Calculated properties

crystal  space group  case  method  remark  result
CaBi2NbO6  R3  -  SCAN  doubtful: it includes the strain energy of another functional's geometry  formation energy from the elements -2.13 eV/atom
Mg2SnO4  P-3m1  -  SCAN  -  CBM effective mass 0.35 m₀
AuSi4Sb2  C2/m  +2% (001) biaxial strain  HSE06 hybrid DFT  -  volume per atom 22.1 Å3/atom
V6NiPd  Pm-3  -  DFT (PBEsol)  -  volume per atom 12.8 Å3/atom
LaAg5Se4  C2/m  -  DFT (PBEsol)  -  volume per atom 23.3 Å3/atom
ordered Sc2GeTe0.25Se0.75  R-3m  -  r2SCAN meta-GGA  -  volume per atom 21.6 Å3/atom
In4Al3NAs6  R3m  +4.5% biaxial strain in the (0001) plane  GAM  -  volume per atom 27.6 Å3/atom
TaNbO5  Pm  +1.6% (001) biaxial strain  DFT-LDA  -  volume per atom 13.8 Å3/atom
Ta2OsIr2NiZn2  C222  under 5 GPa  MACE-MPA-0 (machine-learned potential)  -  volume per atom 14.4 Å3/atom
Hf3NiCo2  P-3m1  -  PET-OMat-S (machine-learned potential)  -  lowest zone-center optical phonon frequency (negative if imaginary) 30.22 cm⁻¹
LiNbO3-type ZnGeO3  R3c  at 3 GPa  DFT (PBEsol)  -  hole effective mass (harmonic mean over directions) 2.452 m₀
In2B2PAsSb2  Amm2  -  DFT (PBEsol)  -  DOS near EF (about ±0.2 eV) 0.442 states/eV per atom
Ba2Pb4HfO8  I4/mmm  under 9 GPa  SG4  -  calculated direct band gap 0.909 eV
Mo6SnPb  P4/mmm  -  r2SCAN meta-GGA  -  volume per atom 17.0 Å3/atom
BiSb3S6  C2/c  -  r2SCAN meta-GGA  doubtful: the cells may differ in a second way, such as a distortion that only some of them made, so their differences needn't come from the stated change  DOS near EF (about ±0.4 eV) 0.306 states/eV per atom
perovskite KZnF3  Pm-3m  +2.4% biaxial strain in the (110) plane  HSE06@PBE  -  calculated E_gap 6.13 eV
Ru2Co5Ni  I4/mmm  -  DFT (PBEsol)  -  formation energy from the elements 0.15 eV/atom
Zn3STe2  P3m1  +1% strain along [1-100], no Poisson relaxation  HSE06 hybrid DFT  -  calculated direct band gap 1.184 eV; hole effective mass (harmonic mean over directions) 0.334 m₀; total energy per atom referenced to zero strain 0.561 meV/atom; σ (uniaxial, tension positive) 0.858 GPa
YCuSnS3  P21/m  -1.5% (001) biaxial strain  DFT (PBEsol)  -  total energy per atom referenced to zero strain 2.501 meV/atom; mean in-plane stress σ∥ (positive = tensile) -1.319 GPa
VCo2Ga  P4/mmm  P4/mmm order with 33% unlike pairs  DFT (PBEsol)  -  DOS near EF (about ±0.4 eV) 0.888 states/eV per atom; spin polarisation near the Fermi level 38.81 %; largest single-site spin moment (m_max) 0.837 μ_B
Ru2Ni4CoCu  C222  -  MACE-MPA-0 (machine-learned potential)  -  bulk modulus B0 217 GPa
Zr6FeAl2  P-62m  -  revTPSS  doubtful: it includes the strain energy of another functional's geometry  formation energy from the elements -0.31 eV/atom
MnBO3  R-3c  on the lattice of YbBO3  r2SCAN meta-GGA  -  net spin moment 0.80 μ_B/atom
LaFCl2  P63/mmc  -1.6% (0001) biaxial strain  rev-vdW-DF2  -  volume per atom 23.6 Å3/atom
Na2Zn2BiAs  P-4m2  -  DFT (PBEsol)  -  volume per atom 23.2 Å3/atom
Ti4PdCu  P4/mmm  -  PET-OMat-S (machine-learned potential)  -  volume per atom 15.8 Å3/atom
CoPd2CuSn4  P3m1  -  DFT (PBEsol)  -  formation energy from the elements -0.30 eV/atom
Mn2Co3Ni5  P4/mmm  -  optPBE-vdW  -  calculated E_gap 0.00 eV
SbPbF7  P-1  at 2 GPa  r2SCAN+rVV10  -  volume per atom 12.9 Å3/atom
Sn3Cd4SeTe6  C2/m  -  r2SCAN meta-GGA  -  volume per atom 29.1 Å3/atom
NbNi2Al  P4/mmm  -  r2SCAN meta-GGA  -  density 7.666 g/cc; mean nearest-neighbour distance 2.513 Å; unit-cell parameter a 2.783 Å; lattice parameter c 6.636 Å; mean distance between the nickel site and the 12 closest atoms 2.647 Å
Hf2PtS2Se4  Cm  -1% uniaxial deformation along [001]  evGW0@r2SCAN  -  calculated direct band gap 1.826 eV